| compound | symmetry | theory | net moment [μB per atom] |
|---|---|---|---|
| Ag₃As₂O₆ | P6₃/mcm | r²SCAN | 0.0 |
| Cs₂TeO₃ | P321 | r²SCAN | 0.0 |